Computed values

1. chlorinated α-Al2O3(0001), with 5.1 terminal Cl and 5.1 bridging OH per nm², etch step *AlCl + *OH + HCl(g) → *AlCl-Cl + H2O(g) (HCl turning OH into H2O), 1.37 nm² cell: ωB97M-V//r2SCAN+rVV10 (remark: not checked against measurements; includes a rearrangement after desorption) overall energy barrier, desorption included (largest energy rise from any state to any later state) 1.53 eV
2. hydroxylated monoclinic ZrO2(001) with 7.5×10¹⁴ cm⁻² bridging OH groups, reaction O-H* + ZrCp(NMe2)3 → O-Zr(C5H5)(NMe2)2* + HNMe2 (first ligand exchange), 1.07 nm² cell: HSE06-D3(BJ)//r2SCAN+rVV10 (remark: r2SCAN+rVV10 missed its lab check on barriers; includes a rearrangement after desorption) overall activation energy, largest rise from any state to a later one, with desorption included 0.14 eV
3. outward diffusion of N at the Ru(0001) surface, the most weakly bound atom of an adsorbed layer of 5.2 N atoms/nm² (3 per cell), with the others left on the surface, from its most stable site 2.15 to 4.3 Å deep to that up to 2.15 Å deep: BEEF-vdW on rescaled rev-vdW-DF2 geometries (remark: not checked against measurements) energy barrier for the entire pathway, neglecting zero-point vibrational energy 1.23 eV
4. dimer-reconstructed Si(100)-(2×1) surface with each dimer atom capped by one Cl, etch step (*Si)2(*SiCl)SiCl → the surface without it + SiCl2(g) (SiCl2 leaving, with its neighbour's Cl), 1.18 nm² cell: RPBE//r2SCAN+rVV10 (remark: r2SCAN+rVV10 missed its lab check on barriers; for the first to leave a perfect terrace; other bonds change too) overall energy barrier, desorption included (largest energy rise from any state to any later state) 4.41 eV
5. Rh(111) at a terrace loading of 1.0 Br/nm², etch step *Rh + *Br → RhBr(g) (the Rh is an adatom, and takes Br from the terrace), 0.99 nm² cell: RPBE//r2SCAN+rVV10 (remark: not checked against measurements; its electronic state is in doubt; r2SCAN+rVV10's magnetism here may be an artefact; the open-shell product is less sure) overall energy barrier, desorption included (largest energy rise from any state to any later state) 3.17 eV
6. B migration toward the Ni/Si-terminated (111) face of NiSi from just beneath it, axes b < a < c, 1.3 B atoms/nm², from its most stable site up to 2.15 Å deep to that on the surface: BEEF-vdW on rescaled rev-vdW-DF2 geometries (remark: not checked against measurements) energy barrier for the entire pathway, neglecting zero-point vibrational energy 0.03 eV
7. silanol-terminated SiO2(101) in the α-cristobalite structure, αOH = 4.9 OH/nm² (single silanols only), reaction O-Hf(NEtMe)3* + H → O-Hf(NEtMe)2(NMeCHMe)* + H2 (hydrogen abstraction by a radical; following O-H* + Hf(NEtMe)4 → O-Hf(NEtMe)3* + HNEtMe; the grafted Hf is bonded to one O and one OH of the surface), 1.63 nm² cell: RPBE//r2SCAN+rVV10 (remark: not checked against measurements; no saddle was found) overall activation energy, largest rise from any state to a later one, with desorption included 0.00 eV
8. outward diffusion of C at the stepped Ir(211) surface, 1.4 C atoms/nm², from its most stable site 2.15 to 4.3 Å deep to that up to 2.15 Å deep: BEEF-vdW on rescaled rev-vdW-DF2 geometries energy barrier for the entire pathway, neglecting zero-point vibrational energy 1.41 eV